{"compound": "a single Ni adatom on bare cubic TaN(100), distorted", "system": "unreacted with the surface", "method": "DFT-PBEsol", "remark": "the same calculation in r2SCAN+rVV10 missed its lab check; a soft, vacancy-free slab, unlike the real crystal", "energy required to remove the adatom from the surface to vacuum as a free atom [eV]": 3.96}